Calculated properties

Compound  System  Method  N↑ − N↓ in the atom's Voronoi cell [electrons]
diamond cubic Si  magnesium on a lattice site (MgSi), charge 0, spin 1, about C3v symmetry, nucleus: Si with 3 Si at 2.33 Å and 1 Mg at 2.49 Å, 4.18 Å from the atom with the most spin  DD-PBE0 on HSE06 geometries  0.011